DFT results

DFT (PBEsol) predicts that RhPtAl₂ (space group P4/mmm) (-0.75% biaxial strain in the (001) plane) has a volume of 13.6 Å³ per atom.
PET-OMAD-S (machine-learned potential) predicts that carborundum (SiC) (space group R-3m) has an energy of formation of 0.03 eV per atom. Measurements on SiC (3C, F-43m) find a formation enthalpy of -62.7 kJ/mol (298 K).
DFT-LDA predicts that ordered Hf₀.₇₅Ti₀.₂₅N (space group Pm-3m) has a density of states within about 0.2 eV of the Fermi level of 0.369 states/eV per atom.
MACE-MPA-0 (machine-learned potential) gives ordered Cd₀.₅Zn₀.₅S₀.₅Se₀.₅ (space group P3m1) a volume of 25.0 Å³ per atom.
DFT (PBE) gives Hf₂Ti₂VN₅ (space group I4/mmm) (+2% biaxial strain in the (001) plane) a volume of 10.7 Å³ per atom.
PBE+U predicts that Cu₃Fe₃MoO₈ (space group R-3m) has a net moment of 0.86 μB per atom.
r2SCAN+D3(BJ) gives WHfS₃Te (space group P3m1) (at 1.5 GPa) a calculated band gap of 0.00 eV.
optB88-vdW+U predicts that ordered PbZnSe₀.₅S₀.₅Te (space group P3m1) has a mean electron mass of 0.32 electron masses.
DFT (PBEsol) predicts that Ag₇In₅ (space group Imm2) (+2.4% uniaxial strain along [100]) has a longest distance from Ag to its first shell of neighbours of 3.219 Å and a mean transverse strain of -0.706 %.
PET-MAD-S 1.6 (machine-learned potential) predicts that ordered Hf₀.₅Zr₀.₅O₂ (space group P-4m2) (+2.4% biaxial strain in the (100) plane) has an energy relative to the unstrained cell of 11.17 meV/atom and a mean in-plane stress, positive in tension of 6.172 GPa.
DFT (PBEsol) predicts that BaCa₂F₆ (space group P-3m1) (-0.8% biaxial strain in the (0001) plane) has a lattice constant a of 4.010 Å, a lattice constant c of 19.75 Å, a density of 4.001 g/cm³, a mean distance to the nearest neighbour of 2.372 Å, a shortest distance from F to its first shell of neighbours of 2.290 Å and a longest distance from F to its first shell of neighbours of 3.191 Å.
PET-OMAD-S (machine-learned potential) gives NbWMo2Si8 (space group I-4m2) (remark: without LO-TO splitting) a top optical phonon of 406 cm⁻¹.